crystal & symmetry & case & method & remark & a$_{iso}$(²⁷Al) [MHz] & b(²⁷Al) = (A$_∥$ − A$_{iso}$)/2 [MHz] \\
\hline
wurtzite AlN & P63mc & Be on Al's site next to Sc on Al's site, charge +1, spin 1, about C1 symmetry, nucleus: Al with 4 N at 1.86 to 1.89 Å, 1.89 Å from the atom with the most spin & HSE06 & the isotropic part lacks core polarization & -13.6 & 0.45 \\
alpha-Al2O3 & R-3c & Pd on Al's site, charge -1, spin 1, about C3 symmetry, nucleus: Al with 6 O at 1.84 to 2.01 Å, 2.8 Å from the atom with the most spin, mean of 3 alike & DD-PBE0 on HSE06 geometries & the isotropic part lacks core polarization & -2.79 & 0.69 \\